With DFT (PBEsol), we obtain for InScZnO4 (indium scandium zinc oxide) [R3m] (under biaxial strain of -1.6% in the (11-20) plane) a strain perpendicular to the (11-20) plane of 1.701 %.